First-principles data

Q: What does ωB97M-V//ωB97X-D3(BJ) give for gaseous AlH2(OMe) (name: dihydrido(methoxo)aluminium)?
A: The E(cation//cation) − E(cation//neutral) is -0.67 eV.

Task: estimate the RPBE ΔSCF on r2SCAN+rVV10 geometries result for an O atom (in C5H9O2; bonded to C, and to Ti of the surface; one of 2 alike) of reacted tBuCOOH (split into C5H9O2 (on Ti) and H (on Ti)) on TiN(100) (clean surface) (surface coverage 0.86 nm⁻²) (remark: its lab check passed, but had no case like this; other products may be lower).
Answer: E_B(O 1s) (E_F = 0, calibrated to one experimental line) 531.84 eV